At the optB86b-vdW level, dinitrogen monoxide in Pnma shows a formation energy per atom of -0.01 eV atom⁻¹.